{"formula": "GaSbSe", "sg": "P3m1", "xc": "r2SCAN+rVV10", "energy separation between the highest and second-highest valence bands at the VBM k-point [eV]": 0.00, "minimum CB to CB+1 separation ΔE_min around the CBM [eV]": 0.96, "minimum splitting between the top two valence bands near the VBM [eV]": 0.00, "mean effective mass m* of the heavier charge carrier [m_e]": 0.34, "electron–hole directional contrast": 10.7}
{"formula": "potassium platinum sulfide K2PtS2", "sg": "Immm, orthorhombic", "xc": "r2SCAN+rVV10", "energy separation between the highest and second-highest valence bands at the VBM k-point [eV]": 0.97, "minimum CB to CB+1 separation ΔE_min around the CBM [eV]": 2.06, "minimum splitting between the top two valence bands near the VBM [eV]": 0.89}
{"formula": "La2Cd3Sn3O12", "sg": "P-1", "xc": "r2SCAN meta-GGA", "energy separation between the highest and second-highest valence bands at the VBM k-point [eV]": 0.34, "minimum CB to CB+1 separation ΔE_min around the CBM [eV]": 2.42, "minimum splitting between the top two valence bands near the VBM [eV]": 0.25, "absolute CBM offset between spin channels [eV]": 0.00, "energy separation between the VBM and the opposite-spin valence band edge [eV]": 0.00}
{"formula": "Zn3(BO3)2", "sg": "C2/c", "xc": "r2SCAN meta-GGA", "energy separation between the highest and second-highest valence bands at the VBM k-point [eV]": 0.09, "minimum CB to CB+1 separation ΔE_min around the CBM [eV]": 1.16, "minimum splitting between the top two valence bands near the VBM [eV]": 0.02, "absolute CBM offset between spin channels [eV]": 0.00, "energy separation between the VBM and the opposite-spin valence band edge [eV]": 0.00}
{"formula": "PbTi2O5", "sg": "Pmmn", "xc": "r2SCAN meta-GGA", "energy separation between the highest and second-highest valence bands at the VBM k-point [eV]": 0.30, "minimum CB to CB+1 separation ΔE_min around the CBM [eV]": 0.25, "minimum splitting between the top two valence bands near the VBM [eV]": 0.04}
{"formula": "K4BaP2Se", "sg": "I4/mcm, tetragonal", "xc": "r2SCAN+rVV10", "energy separation between the highest and second-highest valence bands at the VBM k-point [eV]": 0.02, "minimum CB to CB+1 separation ΔE_min around the CBM [eV]": 0.77, "minimum splitting between the top two valence bands near the VBM [eV]": 0.00, "mean effective mass m* of the heavier charge carrier [m_e]": 0.56, "electron–hole directional contrast": 21.7}
{"formula": "calcium titanium nitride CaTiN2", "sg": "Pmmn, orthorhombic", "xc": "r2SCAN meta-GGA", "energy separation between the highest and second-highest valence bands at the VBM k-point [eV]": 0.10, "minimum CB to CB+1 separation ΔE_min around the CBM [eV]": 1.72, "minimum splitting between the top two valence bands near the VBM [eV]": 0.03, "mean effective mass m* of the heavier charge carrier [m_e]": 0.65}
{"formula": "CaMnAsH", "sg": "R-3m, rhombohedral", "xc": "r2SCAN meta-GGA", "energy separation between the highest and second-highest valence bands at the VBM k-point [eV]": 0.00, "minimum CB to CB+1 separation ΔE_min around the CBM [eV]": 0.25, "minimum splitting between the top two valence bands near the VBM [eV]": 0.00}
{"formula": "In3O3(BO3)", "sg": "R3, rhombohedral", "xc": "r2SCAN meta-GGA", "energy separation between the highest and second-highest valence bands at the VBM k-point [eV]": 0.00, "minimum CB to CB+1 separation ΔE_min around the CBM [eV]": 3.70, "minimum splitting between the top two valence bands near the VBM [eV]": 0.00}
{"formula": "In5P3S2Br2", "sg": "Imm2, orthorhombic", "xc": "r2SCAN+rVV10", "energy separation between the highest and second-highest valence bands at the VBM k-point [eV]": 0.16, "minimum CB to CB+1 separation ΔE_min around the CBM [eV]": 0.90, "minimum splitting between the top two valence bands near the VBM [eV]": 0.07, "mean in-plane effective mass of electrons m_e* [m_e]": 0.18}
{"formula": "K3VO4", "sg": "Pmn21", "xc": "r2SCAN meta-GGA", "energy separation between the highest and second-highest valence bands at the VBM k-point [eV]": 0.04, "minimum CB to CB+1 separation ΔE_min around the CBM [eV]": 0.03, "minimum splitting between the top two valence bands near the VBM [eV]": 0.00}
{"formula": "RbAgTe", "sg": "P4/nmm", "xc": "r2SCAN+rVV10", "energy separation between the highest and second-highest valence bands at the VBM k-point [eV]": 0.00, "minimum CB to CB+1 separation ΔE_min around the CBM [eV]": 0.41, "minimum splitting between the top two valence bands near the VBM [eV]": 0.00}
{"formula": "barium zirconium nitride BaZrN2", "sg": "P4/nmm, tetragonal", "xc": "r2SCAN meta-GGA", "energy separation between the highest and second-highest valence bands at the VBM k-point [eV]": 0.00, "minimum CB to CB+1 separation ΔE_min around the CBM [eV]": 0.34, "minimum splitting between the top two valence bands near the VBM [eV]": 0.00, "absolute CBM offset between spin channels [eV]": 0.00, "energy separation between the VBM and the opposite-spin valence band edge [eV]": 0.00}
{"formula": "lithium hafnium molybdenum nitride Li10Hf2MoN8", "sg": "P21, monoclinic", "xc": "r2SCAN meta-GGA", "energy separation between the highest and second-highest valence bands at the VBM k-point [eV]": 0.02, "minimum CB to CB+1 separation ΔE_min around the CBM [eV]": 0.04, "minimum splitting between the top two valence bands near the VBM [eV]": 0.00, "absolute CBM offset between spin channels [eV]": 0.00, "energy separation between the VBM and the opposite-spin valence band edge [eV]": 0.00}
{"formula": "ZnInO(BO3)", "sg": "C2/m, monoclinic", "xc": "r2SCAN meta-GGA", "energy separation between the highest and second-highest valence bands at the VBM k-point [eV]": 0.61, "minimum CB to CB+1 separation ΔE_min around the CBM [eV]": 1.83, "minimum splitting between the top two valence bands near the VBM [eV]": 0.48}
{"formula": "thorium nitride chloride", "sg": "P4/nmm, tetragonal", "xc": "r2SCAN+rVV10", "energy separation between the highest and second-highest valence bands at the VBM k-point [eV]": 0.88, "minimum CB to CB+1 separation ΔE_min around the CBM [eV]": 1.08, "minimum splitting between the top two valence bands near the VBM [eV]": 0.51, "absolute CBM offset between spin channels [eV]": 0.00, "energy separation between the VBM and the opposite-spin valence band edge [eV]": 0.00}